Simulation summary

- In₄AuPd₅ [No. 123]: r²SCAN near-Fermi-level density of states (DOS, window half-width ≈ 0.4 eV) 0.315 states/eV per atom
- Sc4AgCu2Al [R-3m], neutral Al vacancy, 32-atom cell: r2SCAN+SOC near-Fermi-level density of states (DOS, window half-width ≈ 0.4 eV) 0.781 states/eV per atom
- W₄V₅ [No. 164]: HSE12 near-Fermi-level density of states (DOS, window half-width ≈ 0.4 eV) 0.699 states/eV per atom
- Ga₆InN₄Sb₃ [No. 8]: HSE calculated Eg 0.00 eV